First-principles data

H interstitial defect in the vicinity of the orthorhombic Hf$_{0.5}$Zr$_{0.5}$O$_2$(100)/a-Al$_2$O$_3$ interface, 1.4 Å inside a-Al$_2$O$_3$ from interface 1, coordinated by 1 O (q = +1) or by 1 Hf and 1 Zr (q = -1) / r²SCAN (remark: one site in one model; a metastable level in HSE06; the H stays a proton, with its electrons on the stack's own atoms; its depth differs with its charge; the same calculation in HSE06 missed its lab check) / ε(+1/0) above the valence band of orthorhombic-phase Hf$_{0.5}$Zr$_{0.5}$O$_2$: 4.41 eV / ε(0/-1) above the valence band of orthorhombic-phase Hf$_{0.5}$Zr$_{0.5}$O$_2$: 2.46 eV